Crystal & System & Functional & Remark & Result \\
\hline
the aqueous cleavage of the Ga-N bond of Ga(NH2)2(NH3)-NHGa(NH2)2(NH3) (a cluster model of GaN) by HF2⁻ & 3 further explicit waters, etchant at 1 mol/L, a path on which the metal first binds the new group & ωB97M-V/SMD//B3LYP-D4 & this method missed its lab check; includes the metal's uptake of water; the metal may hold too few waters; forms with a further bridge, which can be much lower, were left out & electronic energy of the pre-reaction complex with respect to the separated reactants -223.4 kJ mol⁻¹; electronic energy of TS1 (Ga–F bond formation) relative to the isolated reactants -183.3 kJ mol⁻¹; ΔE$_{el}$ of the intermediate vs. separated reactants (scissile bond intact, new non-aqua ligand on the metal) -199.3 kJ mol⁻¹; electronic energy of the gallium–nitrogen bond cleavage transition state (TS2) referenced to the infinitely separated reactants -161.7 kJ mol⁻¹; E$_{elec}$(PC) rel. to isolated reactants -203.8 kJ mol⁻¹ \\
wet-chemical oxidation of the Si-H bond in a SiH(SiH$_3$)(OH)-H cluster representing silicon by aqueous HO$_2$⁻ & reactants plus 3 explicit H2O, etchant conc. 1 M, multistep oxidative route & ωB97M-V/SMD//B3LYP-D4 & this method missed its lab check & electronic energy of the pre-reaction complex with respect to the separated reactants -64.7 kJ mol⁻¹; electronic energy of TS1 (Si–O bond formation) relative to the isolated reactants -44.8 kJ mol⁻¹; E$_{el}$(adduct intermediate) − E$_{el}$(separated reactants) -63.5 kJ mol⁻¹; E$_{elec}$(PC) rel. to isolated reactants -513.1 kJ mol⁻¹ \\
aqueous cleavage of the Sn-O bond of Sn(OH)$_3$-OSn(OH)$_2$CH$_3$ (a cluster model of a tin-oxo resist) by OH⁻ & hydrolysis in 1 M etchant with 3 extra explicit solvent waters & ωB97M-V/SMD//B3LYP-D4 & this method missed its lab check; includes the metal's uptake of water; the metal may hold too few waters; forms with a further bridge, which can be much lower, were left out & electronic energy of the pre-reaction complex with respect to the separated reactants -189.1 kJ mol⁻¹; E$_{el}$(TS) − ΣE_el(isolated reactants) for Sn–O cleavage -156.6 kJ mol⁻¹ \\
aqueous cleavage of the Si-Si bond of SiH(OSiH3)2-SiH3 (a cluster model of silicon's native oxide) by HF with H3O⁺ & 1 M pre-complexed etchant, +3 explicit H2O, associative route & ωB97M-V/SMD//B3LYP-D4 & this method missed its lab check & electronic energy of the pre-reaction complex with respect to the separated reactants -30.1 kJ mol⁻¹; electronic energy change from the isolated reactants to the first TS (silicon–fluorine bond formation and 2 hydrogen transfers) -6.8 kJ mol⁻¹; E$_{el}$(adduct intermediate) − E$_{el}$(separated reactants) -11.6 kJ mol⁻¹; SCF energy of TS2 relative to the separated reactants, Si-Si bond rupture with H transfer 44.1 kJ mol⁻¹; E$_{elec}$(PC) rel. to isolated reactants -165.4 kJ mol⁻¹ \\
H$_2$PO$_4$⁻-mediated Ti–O bond scission in the TiO$_2$ model cluster Ti(OH)$_3$-OTi(OH)$_3$ in water & with 3 extra explicit water molecules and 1 M etchant, route where the new group first attaches to the metal & ωB97M-V/SMD//B3LYP-D4 & this method missed its lab check; includes the metal's uptake of water; the metal may hold too few waters; forms with a further bridge, which can be much lower, were left out & electronic energy of the pre-reaction complex with respect to the separated reactants -94.2 kJ mol⁻¹; ΔE$_{el}$ of the intermediate vs. separated reactants (scissile bond intact, new non-aqua ligand on the metal) -122.0 kJ mol⁻¹; electronic energy of the titanium–oxygen bond cleavage transition state (TS2) referenced to the infinitely separated reactants -73.0 kJ mol⁻¹; E$_{elec}$(PC) rel. to isolated reactants -82.7 kJ mol⁻¹ \\
aqueous oxidation of the Ge-H bond of GeH(SiH$_3$)$_2$-H (a SiGe cluster model) by H$_2$O$_2$ with F⁻ & concerted oxidation pathway, 3 extra explicit waters, 1 mol L⁻¹ pre-associated etchant & ωB97M-V/SMD//B3LYP-D4 & this method missed its lab check & electronic energy of the pre-reaction complex with respect to the separated reactants -21.2 kJ mol⁻¹; E$_{elec}$(PC) rel. to isolated reactants -386.6 kJ mol⁻¹ \\
B–O bond scission by H$_3$PO$_4$(aq) in the B(OH)$_2$-OSi(OH)$_3$ cluster model of borosilicate glass & 6 extra explicit H2O, [etchant] = 1 M, associative pathway & ωB97M-V/SMD//B3LYP-D4 & this method missed its lab check & electronic energy of the pre-reaction complex with respect to the separated reactants -64.2 kJ mol⁻¹; TS1 electronic energy relative to infinitely separated reactants (B-O bond forming, H transferring) -46.2 kJ mol⁻¹; E$_{el}$(adduct intermediate) − E$_{el}$(separated reactants) -54.0 kJ mol⁻¹; ΔE(TS2, B–O cleavage + H transfer) vs. separated reactants -20.8 kJ mol⁻¹; E$_{elec}$(PC) rel. to isolated reactants -44.0 kJ mol⁻¹ \\
the aqueous cleavage of the Si-Ge bond of SiH2(GeH3)-GeH3 (a cluster model of SiGe) by HF2⁻ & no further explicit waters, etchant at 1 mol/L, associative path & ωB97M-V/SMD//B3LYP-D4 & this method missed its lab check; with so few waters the separated reactants lie too high, so the etchant seems too reactive & electronic energy of the pre-reaction complex with respect to the separated reactants -5.8 kJ mol⁻¹; electronic energy of TS1 (Si–F bond formation) relative to the isolated reactants 27.2 kJ mol⁻¹; electronic energy of adduct IM1 with respect to the separated reactants 17.2 kJ mol⁻¹; electronic energy of the silicon–germanium bond cleavage transition state (TS2) referenced to the infinitely separated reactants 26.0 kJ mol⁻¹; relative electronic energy of the second intermediate (bond cleaved, new group at the center, separated reactants set to zero) 19.8 kJ mol⁻¹; electronic energy of the third saddle point (H transfer) relative to the separated-reactant limit 32.5 kJ mol⁻¹ \\
wet-etch step in which aqueous F⁻ breaks the Ga-O bond of the Ga$_2$O$_3$ cluster model GaF$_2$(H$_2$O)-OGa(OH)$_2$(H$_2$O) & with 3 extra explicit water molecules and 1 M etchant, route where the new group first attaches to the metal & ωB97M-V/SMD//B3LYP-D4 & this method missed its lab check; includes the metal's uptake of water; the metal may hold too few waters; forms with a further bridge, which can be much lower, were left out & electronic energy of the pre-reaction complex with respect to the separated reactants -117.2 kJ mol⁻¹; ΔE$_{el}$ of the intermediate vs. separated reactants (scissile bond intact, new non-aqua ligand on the metal) -133.6 kJ mol⁻¹; E$_{elec}$(PC) rel. to isolated reactants -115.4 kJ mol⁻¹ \\
H$_2$SO$_4$-mediated Si–O bond hydrolysis in Si(OSiH$_3$)$_3$–OH (SiO$_2$ cluster model) in water & 1 M pre-complexed etchant, +3 explicit H2O, associative route & ωB97M-V/SMD//B3LYP-D4 & this method missed its lab check & electronic energy of the pre-reaction complex with respect to the separated reactants -42.4 kJ mol⁻¹; TS1 electronic energy relative to infinitely separated reactants (Si-O bond forming, H transferring) 10.0 kJ mol⁻¹; E$_{el}$(adduct intermediate) − E$_{el}$(separated reactants) -1.6 kJ mol⁻¹; ΔE(TS2, Si–O cleavage + H transfer) vs. separated reactants 7.5 kJ mol⁻¹; E$_{elec}$(PC) rel. to isolated reactants -42.2 kJ mol⁻¹ \\
Si-H bond cleavage in SiF$_3$-H by HF in the presence of H$_3$O⁺ in water & 1 M pre-complexed etchant, +3 explicit H2O, associative route & ωB97M-V/SMD//B3LYP-D4 & this method missed its lab check & electronic energy of the pre-reaction complex with respect to the separated reactants -22.4 kJ mol⁻¹; electronic energy of the first transition state relative to the separated reactants (Si-F forms, Si-O forms and H transfer) 5.1 kJ/mol; E$_{el}$(adduct intermediate) − E$_{el}$(separated reactants) -28.6 kJ mol⁻¹; TS2 electronic energy referenced to the free reactants (Si-H bond-breaking and H-transfer step) 7.5 kJ mol⁻¹; E$_{elec}$(PC) rel. to isolated reactants -119.1 kJ mol⁻¹ \\
H$_2$F$_3$⁻-mediated Si–N bond scission in the SiCN model cluster Si(CH$_3$)(OH)$_2$-NHSiH$_3$ in water & 3 extra explicit H2O, [etchant] = 1 M, associative pathway & ωB97M-V/SMD//B3LYP-D4 & this method missed its lab check & electronic energy of the pre-reaction complex with respect to the separated reactants -55.0 kJ mol⁻¹; electronic energy of TS1 (Si–F bond formation) relative to the isolated reactants -25.6 kJ mol⁻¹; E$_{el}$(adduct intermediate) − E$_{el}$(separated reactants) -78.3 kJ mol⁻¹; electronic energy of the silicon–nitrogen bond cleavage transition state (TS2) referenced to the infinitely separated reactants -74.3 kJ mol⁻¹; E$_{elec}$(PC) rel. to isolated reactants -121.9 kJ mol⁻¹ \\